{"compound": "α-quartz SiO2", "space_group": "P3221, #154", "system": "K at an interstitial site, total spin moment of 1 μB in the 0 charge state and 0 μB in the -1 charge state, with a metastable structure in the 0 charge state", "method": "DD-r²SCAN", "remark": "one charge is never the lowest (negative U); such values missed their lab check", "emission FWHM at 0 K for electron capture in charge state 0 [eV]": 0.56, "full width at half maximum of the emission band at 0 K for hole capture at charge -1 [eV]": 0.71}
{"compound": "monoclinic HfO2", "space_group": "P21/c, #14", "system": "F-H pair (F(i)–H(i)), total spin moment of 1 μB in the -1 charge state and 0 μB in the -2 charge state, with a metastable structure in the -2 charge state", "method": "DD-r²SCAN", "remark": "one charge is never the lowest (negative U); the pair isn't bound at some charges; the host also self-traps holes; such values missed their lab check", "full width at half maximum of the emission band at 0 K for hole capture at charge -2 [eV]": 0.48}
{"compound": "wurtzite GaN", "space_group": "P63mc", "system": "Au on Ga's site, net spin 2 μB at charge 0 and 1 μB at charge -1", "method": "DD-r²SCAN", "remark": "such values missed their lab check", "emission FWHM at 0 K for electron capture in charge state 0 [eV]": 0.32, "full width at half maximum of the emission band at 0 K for hole capture at charge -1 [eV]": 0.31}
{"compound": "α-Al2O3", "space_group": "R-3c", "system": "interstitial Co, net spin 3 μB at charge +2 and 2 μB at charge +1", "method": "HSE06 hybrid DFT", "remark": "such values missed their lab check", "emission FWHM at 0 K for electron capture in charge state +2 [eV]": 0.77, "full width at half maximum of the emission band at 0 K for hole capture at charge +1 [eV]": 0.78}